{"formula": "CH2NH2* → CHNH2* + H* on Ru(10-15)", "xc": "r²SCAN+rVV10//rev-vdW-DF2", "remark": "not checked against measurements", "Δ_rE for separately adsorbed species [eV]": -0.06}
{"formula": "one CO molecule on free-standing monolayer h-BN with a triangular nine-atom hole (six B and three N) whose 9 rim atoms each carry one H", "case": "at the penetration transition state", "xc": "r²SCAN+rVV10", "centre-of-mass height above the mid-plane of the sheet [Å]": 0.06, "lateral center-of-mass offset from the defect center [Å]": 0.44, "acute angle between the line from the molecule's O to its C and the sheet's normal [degrees]": 29, "charge carried by the molecule according to Bader partitioning [e]": -0.02, "minimum distance between O of the molecule and H of the sheet [Å]": 2.22, "minimum distance between C of the molecule and H of the sheet [Å]": 2.37}
{"formula": "unsupported (110) slab of rutile TiO2 (space group P42/mnm) containing 4 cation layers", "case": "2×1 cell, with 1 × (O replaced by 2 F) on each face per 38 Å² cell", "xc": "HSE06 on r²SCAN+rVV10 geometries", "remark": "not checked against measurements; the k-mesh can miss a band edge", "E_ea relative to the bulk conduction-band edge (mean of both sides) [eV]": 5.48}
{"formula": "O-deficient, Mg-doped monoclinic ZrO2 (P21/c), 6.25% of cation sites holding Mg and 3.12% of O sites empty for charge neutrality", "case": "ε_xx = ε_yy = -2% referred to the polar phase's (001) plane, this phase's own lowest-energy orientation, one SQS realization, Zr30Mg2O62", "xc": "r²SCAN+rVV10", "⟨Z*⟩ of Mg [e]": 2.25, "⟨Z*⟩ of Zr [e]": 5.23, "⟨Z*⟩ of O [e]": -2.60}